Computed values

| crystal | space group | case | method | remark | result |
|---|---|---|---|---|---|
| La5Cu2Bi | I4/mcm | Ba substituting for La (12-fold site), 1 in 20 | PET-OMAD-S (machine-learned potential) | - | substitution energy 0.4 eV |
| TaPt | P4/nmm | - | r2SCAN | - | density of states within about 0.4 eV of the Fermi level 0.457 states/eV per atom |
| CoCuInSc | F-43m, #216 | neutral In_Cu defect, periodic cell with 32 atoms | BEEF-vdW | doubtful | density of states within about 0.4 eV of the Fermi level 0.717 states/eV per atom; spin polarisation near the Fermi level -13.83 %; net spin moment of the cell 3.914 μB; largest spin moment on one atom 0.673 μB |
| (0 1 0)-oriented monoclinic wolframite-type CuO4W surface | - | 5.5 Å thick film | MACE-MPA-0 (machine-learned potential) | not the ground state | surface energy 0.2 J/m2 |
| CaZn2Sn2 | I4/mmm | - | WC | - | density of states within about 0.2 eV of the Fermi level 0.218 states/eV per atom |
| GeSnTe3 | P-31m, #162 | neutral Va_Sn defect, periodic cell with 30 atoms | r²SCAN+rVV10 | - | density of states within about 0.4 eV of the Fermi level 0.348 states/eV per atom |
| AlAs3B2 | I-4m2, #119 | - | LDA | - | calculated band gap 0.5 eV |
| (10-10)-oriented Au3Co2Hf3 surface | P-62m, #189 | 6.0 Å thick film | HSE06 | - | density of states within about 0.2 eV of the Fermi level 0.483 states/eV per atom |